* Ti2MoNi [P4/mmm]: DFT (PBEsol) (remark: without LO-TO splitting) highest Γ-point phonon frequency 309 cm⁻¹
* Sr2Ca2Mg2Sb3As [Cm]: r2SCAN+D3(BJ) electron effective mass 0.30 m_0
* CsInBr3 [Imm2], -3% biaxial strain in the (001) plane: DFT (PBEsol) average volume per atom 41.4 A^3/atom
* Pd5SnAs [#123]: MS-PBEl average volume per atom 16.0 A^3/atom
* LiZn2InO4 [#121]: optB88-vdW calculated band-gap energy 1.19 eV
* Ca2SnO4 [#62]: r2SCAN+D3(BJ) lowest Γ-point phonon frequency excluding acoustic modes (imaginary reported as negative) 53.49 cm⁻¹, mean high-frequency relative permittivity 3.301, directionally averaged long-wavelength refractive index 1.817
* CaZn5S4Se2 [#156]: HSE06 hybrid DFT calculated minimum direct band gap 2.503 eV, harmonic mean of the directional hole effective masses 0.833 m_0
* CdHg3Te3Se [#8]: Stillinger-Weber (force field) aggregate shear-wave velocity VS 1.492 km/s, ΘD (elastic) 156.5 K
* ScCo2Pb [Fm-3m]: r2SCAN meta-GGA lowest Γ-point phonon frequency excluding acoustic modes (imaginary reported as negative) 151.0 cm⁻¹
* CdPbSe2 [#12]: r2SCAN meta-GGA formation enthalpy -0.66 eV/atom
* Ag2Al2STeSe2 [C2], -0.5% biaxial strain in the (001) plane: DFT (PBEsol) average volume per atom 24.4 A^3/atom
* Sn3Se4Te2 [#164]: r2SCAN meta-GGA (remark: doubtful: it includes the strain energy of another functional's geometry) formation enthalpy -0.29 eV/atom
* CCl4 [#121]: r2SCAN+D3(BJ) formation enthalpy -0.31 eV/atom
* K2YSbTe4 [P2/m]: DFT-LDA (remark: doubtful: it includes the strain energy of another functional's geometry) formation enthalpy -0.95 eV/atom
* Na2BiIO6 [#225]: evGW0@r2SCAN calculated band-gap energy 3.03 eV
* GaAlPSb [#25], +3% biaxial strain in the (010) plane: DFT (PBEsol) (remark: doubtful: it relaxed to a cell whose proportions differ from the given one's by over 8%; without LO-TO splitting) highest Γ-point phonon frequency 382 cm⁻¹